crystal	case	theory	nearest-neighbour As–S distance, charge state +2 [Å]	As off-site displacement, q = +2 [Å]	nearest-neighbour As–S distance, charge state 0 [Å]	As off-site displacement, q = 0 [Å]	nearest-neighbour As–S distance, charge state -2 [Å]	As off-site displacement, q = -2 [Å]
stibnite antimony(III) sulfide	As dopant on a Sb site (As(Sb)), Wyckoff position 4c, coordinated by 5 S at an average distance of 2.70 Å	r²SCAN+rVV10	2.25	0.41	2.25	0.30	2.27	0.82